Simulation summary

formula & symmetry & theory & result \\
\hline
CrCs₂Cu₂Te₄ & C2/m, #12 & r²SCAN+rVV10 & saturation magnetization 0.12 T; degree of spin polarisation at the Fermi energy 12 % \\
AlGa₂Ge₂RhSc₃ & Amm2, #38 & r²SCAN & Sc 3d partial density of states at the Fermi level per eV per Sc atom 0.53; Rh 4d partial density of states at the Fermi level per eV per Rh atom 0.22; Ga 4s partial density of states at the Fermi level per eV per Ga atom 0.012; Ga 4p partial density of states at the Fermi level per eV per Ga atom 0.14; Al 3p partial density of states at the Fermi level per eV per Al atom 0.12; Ge 4s partial density of states at the Fermi level per eV per Ge atom 0.011 \\
C11H10BrN3O & P-1 & r²SCAN+rVV10 & occupation n_2p per C atom 2.8; normalized first moment of the occupied C 2p projected density of states about the VBM -4.72 eV; occupation n_1s per H atom 0.7; normalized first moment of the occupied H 1s projected density of states about the VBM -4.99 eV; occupation n_2p per O atom 4.6; normalized first moment of the occupied O 2p projected density of states about the VBM -2.94 eV \\
HfPd14Cu & P4/mmm & r²SCAN & optical reflectivity R at 450 nm 56 %; optical reflectivity R at 550 nm 63 %; optical reflectivity R at 633 nm 68 %; optical reflectivity R at 650 nm 69 % \\